DFT results

KEuMo₂O₈ (P1̄), at 600 kelvin; DFT (r2SCAN); frequency ω at which the normalized cumulative κL reaches 50%: 48 cm-1; frequency ω at which the normalized cumulative κL reaches 90%: 408 cm-1
MnGa₂S₄ (P4̄2m), at 300 kelvin; DFT (r2SCAN); frequency ω at which the normalized cumulative κL reaches 50%: 52 cm-1; frequency ω at which the normalized cumulative κL reaches 90%: 103 cm-1
CaAl4O7 (C2/c), at 300 K; DFT (r2SCAN); frequency ω at which the normalized cumulative κL reaches 50%: 84 cm-1; frequency ω at which the normalized cumulative κL reaches 90%: 288 cm-1
In2CrTeO8 (Cmmm), at 300 K; DFT (r2SCAN); frequency ω at which the normalized cumulative κL reaches 50%: 87 cm-1; frequency ω at which the normalized cumulative κL reaches 90%: 213 cm-1
Sr2MnHfO6 (I4/m), at 600 K; r2SCAN+U; frequency ω at which the normalized cumulative κL reaches 50%: 155 cm-1; frequency ω at which the normalized cumulative κL reaches 90%: 408 cm-1
K₃InP₂ (Ibam), at 300 kelvin; r2SCAN+rVV10; frequency ω at which the normalized cumulative κL reaches 50%: 32 cm-1; frequency ω at which the normalized cumulative κL reaches 90%: 122 cm-1
La2GaSbO7 (Imma), at 600 K; DFT (r2SCAN); frequency ω at which the normalized cumulative κL reaches 50%: 69 cm-1; frequency ω at which the normalized cumulative κL reaches 90%: 275 cm-1
ScGeSbO₆ (P4₂nm), at 300 kelvin; DFT (r2SCAN); frequency ω at which the normalized cumulative κL reaches 50%: 92 cm-1; frequency ω at which the normalized cumulative κL reaches 90%: 232 cm-1